DFT results

crystal  space group  theory  result
Hf3Ir2Ga3  P-62m  r2SCAN meta-GGA  nearest neighbours (Hf–Ir) 2.71 Å; nearest neighbours (Ir–Ga) 2.84 Å
Zr3Sc2C4  C2/m, No. 12  r2SCAN meta-GGA  nearest neighbours (Sc–C) 2.27 Å; nearest neighbours (Zr–C) 2.27 Å
Tl2Hg2Te  R-3m, No. 166  r2SCAN+rVV10  nearest neighbours (Hg–Hg) 3.08 Å; nearest neighbours (Tl–Te) 3.28 Å
AlKBr6  P1, No. 1  r2SCAN+rVV10  nearest neighbours (Al–Br) 2.29 Å; nearest neighbours (Br–Br) 2.39 Å; nearest neighbours (K–Br) 3.27 Å
Bi2RbCs2Br9  P321, No. 150  r2SCAN+rVV10  nearest neighbours (Bi–Br) 2.73 Å; nearest neighbours (Rb–Br) 3.56 Å; nearest neighbours (Cs–Br) 3.83 Å
Hg4Mg2PuCe  R-3m, No. 166  r2SCAN meta-GGA  nearest neighbours (Mg–Hg) 3.10 Å; nearest neighbours (Pu–Hg) 3.11 Å; nearest neighbours (Ce–Hg) 3.17 Å
CsBiMnSe3  Cmcm  r2SCAN+rVV10  nearest neighbours (Mn–Se) 2.52 Å; nearest neighbours (Bi–Se) 2.94 Å; nearest neighbours (Cs–Se) 3.61 Å
Fe4Co8AlSi3  R-3m  r2SCAN meta-GGA  nearest neighbours (Fe–Co) 2.38 Å; nearest neighbours (Co–Si) 2.39 Å; nearest neighbours (Co–Al) 2.45 Å
Os7Sc4Ge6  Im-3m, No. 229  r2SCAN meta-GGA  nearest neighbours (Os–Ge) 2.49 Å; nearest neighbours (Sc–Os) 2.88 Å
InPdU  P-62m, No. 189  r2SCAN meta-GGA  nearest neighbours (Pd–In) 2.78 Å; nearest neighbours (U–Pd) 3.06 Å
Np2O5Cl4  P-1  r2SCAN+rVV10  nearest neighbours (Np–O) 1.74 Å; nearest neighbours (Np–Cl) 2.50 Å
Pd6BP  P-31c, No. 163  r2SCAN meta-GGA  nearest neighbours (Pd–B) 2.09 Å; nearest neighbours (Pd–P) 2.28 Å
InZn3Rh4  R-3m, No. 166  r2SCAN meta-GGA  nearest neighbours (Rh–Zn) 2.56 Å; nearest neighbours (Rh–In) 2.66 Å
SnCeTl2Te4  P2/m, No. 10  r2SCAN+rVV10  nearest neighbours (Sn–Te) 3.12 Å; nearest neighbours (Ce–Te) 3.13 Å; nearest neighbours (Tl–Te) 3.38 Å
Bi4Y5As  I4/mmm, No. 139  r2SCAN+rVV10  nearest neighbours (Y–As) 2.89 Å; nearest neighbours (Y–Bi) 3.08 Å
SnNi2La2  P4/mbm, No. 127  r2SCAN meta-GGA  nearest neighbours (Ni–Ni) 2.50 Å; nearest neighbours (La–Ni) 2.93 Å; nearest neighbours (Ni–Sn) 3.03 Å
NbHf3Sc3N8  R-3m, No. 166  r2SCAN meta-GGA  nearest neighbours (Nb–N) 2.12 Å; nearest neighbours (Hf–N) 2.22 Å; nearest neighbours (Sc–N) 2.25 Å
CdDyRbBr6  P-31c, No. 163  r2SCAN+rVV10  nearest neighbours (Cd–Br) 2.78 Å; nearest neighbours (Dy–Br) 2.79 Å; nearest neighbours (Rb–Br) 3.37 Å
silver tellurate (Ag2TeO4)  Fddd, No. 70  r2SCAN meta-GGA  nearest neighbours (Te–O) 1.83 Å; nearest neighbours (Ag–O) 2.30 Å
NbEuNa5P4  Cc, No. 9  r2SCAN meta-GGA  nearest neighbours (Nb–P) 2.38 Å; nearest neighbours (Na–P) 2.85 Å; nearest neighbours (Eu–P) 2.95 Å
Hf2PdCu3  P4mm  r2SCAN meta-GGA  nearest neighbours (Cu–Cu) 2.67 Å; nearest neighbours (Hf–Cu) 2.67 Å; nearest neighbours (Pd–Cu) 2.74 Å
V2CuTe2O10  P-1, No. 2  r2SCAN meta-GGA  nearest neighbours (V–O) 1.63 Å; nearest neighbours (Te–O) 1.90 Å; nearest neighbours (Cu–O) 1.92 Å
Y10C3Bi4  I4/mmm, No. 139  r2SCAN+rVV10  nearest neighbours (Y–C) 2.39 Å; nearest neighbours (Y–Bi) 3.21 Å
SnAg2EuS4  I222, No. 23  r2SCAN meta-GGA  nearest neighbours (Sn–S) 2.40 Å; nearest neighbours (Ag–S) 2.49 Å; nearest neighbours (Eu–S) 3.15 Å